Simulation summary

| Crystal | Space group | System | Functional | Remark | Result |
|---|---|---|---|---|---|
| Hf3 In1 Ti1 | Imm2 | +2% [100] uniaxial strain | r2SCAN | - | volume 21 Å^3/atom |
| Ga1 Nb1 O4 | F-43m | uniaxial ε_[110] = +1.5%, ε⊥ = 0 | PBEsol | - | energy relative to the unstrained structure 2.067 meV per atom; axial stress under uniaxial loading (tensile positive) 1.762 GPa |
| Ge1 In2 Pd3 | P6/mmm | - | MACE-MPA-0 (machine-learned potential) | - | K0 94 GPa |
| Cr1 Ta2 Ti1 | P4/mmm | - | r2SCAN | - | volume 16 Å^3/atom |
| As1 O6 Pb1 Pt1 | P312 | - | r2SCAN+rVV10 | - | volume 12 Å^3/atom |
| Au1 Ba1 Ge1 In2 | I4mm | constrained to the BaAuAl2Ge lattice | rev-vdW-DF2 | - | D(E) averaged from about 0.2 eV below to about 0.2 eV above EF 0.265 states/eV per atom |
| Al2 S2 Se1 | C2/m | - | LDA | - | hole eff. mass (directional harmonic avg.) 0.611 m_0 |
| Hf1 Mo1 Rh1 Zr1 | P4mm | - | r2SCAN | - | heat of formation -0.5 eV/atom |
| Cd2 Cs1 P2 Rb1 | P4mm | (001) biaxial strain, ε = +1.6% | PBEsol0+SOC | - | calculated energy band gap 1.6 eV |
| W2TiMoSi4 | Pm | - | PBEsol | - | volume 14 Å^3/atom |
| Cu4 In1 Sc1 | F-43m | +0.8% [001] uniaxial strain | WC | - | D(E) averaged from about 0.2 eV below to about 0.2 eV above EF 0.115 states/eV per atom |
| Ru3 Si1 Zn2 | Cmmm | - | SevenNet-l3i5 (machine-learned potential) | without LO-TO splitting | highest optical phonon frequency at Γ 306 cm⁻¹ |
| Ag1 Ba2 | I4/mcm | - | rev-vdW-DF2 | doubtful: it includes the strain energy of another functional's geometry | heat of formation -0.2 eV/atom |
| Mo1 N2 Zr1 | P-6m2 | - | PBEsol | - | heat of formation -1.1 eV/atom |
| Te3SeO8 | C2 | at 8 GPa | r2SCAN | without LO-TO splitting | highest optical phonon frequency at Γ 819 cm⁻¹ |
| Cu3Ge | Pm-3m | - | PET-OMAD-S (machine-learned potential) | - | K0 123 GPa |
| ZnAl6SnN8 | P-42m | - | HISS | - | calculated minimum direct band gap 4.256 eV |
| Cs3RbAu2P2 | Pm | +3% biaxial strain in the (001) plane | r2SCAN | doubtful | relative permittivity εr (electronic contribution, averaged over directions) 6.129; isotropically averaged refractive index n(λ → ∞) 2.476 |
| Al3 Au2 Ba1 | P6/mmm | - | LDA | - | D(E) averaged from about 0.2 eV below to about 0.2 eV above EF 0.392 states/eV per atom |
| Cs1 Na2 Rb1 S1 Se1 | Imm2 | - | MACE-MPA-0 (machine-learned potential) | - | heat of formation -1.1 eV/atom |
| B2 YAu | Pm-3m | - | PET-OMAD-S (machine-learned potential) | - | polycrystalline Poisson's ratio ν (Hill average) 0.329; longitudinal wave speed cL in a polycrystal 3.563 km/s; transverse acoustic velocity vT in polycrystalline form 1.799 km/s; Debye temperature derived from elastic moduli 213.3 K |
| PdIn2 | I4/mcm | - | WC | without LO-TO splitting | highest optical phonon frequency at Γ 204 cm⁻¹ |
| Hf2 Si1 | I4/mcm | - | HSE06 | - | softest optical mode frequency at q = 0 (negative if unstable) 103.4 cm⁻¹ |
| P5 Ta3 | Cmcm | biaxially strained by +3% in the (010) plane, cell otherwise fixed | PET-MAD-S 1.6 (machine-learned potential) | - | energy relative to the unstrained structure 20.52 meV per atom; half-trace of the in-plane stress tensor (compression negative) 5.695 GPa |